First-principles data

## wurtzite Si₀.₅Ge₀.₅ (101̄0) [P6₃mc, #186], 13.6 Å film, hydrogen-capped
DFT (PBE) results
remark: doubtful: it includes the strain energy of another functional's geometry
excess energy per unit surface area vs. the bulk and free H₂ molecules: 0.221 J m⁻²

## lonsdaleite Ge (101̄0), 13.9 Å film, hydrogen-capped
PET-OMat-S+D3(BJ) (machine-learned potential) results
excess energy per unit surface area vs. the bulk and free H₂ molecules: 0.398 J m⁻²

## zinc-blende CSi (110), 4.6 Å film, hydrogen-capped
PET-MAD-S 1.6 (machine-learned potential) results
excess energy per unit surface area vs. the bulk and free H₂ molecules: 0.083 J m⁻²

## diamond cubic Si (001) [Fd3̄m, #227], 4.1 Å film, hydrogen-capped
DFT (LDA) results
excess energy per unit surface area vs. the bulk and free H₂ molecules: 0.350 J m⁻²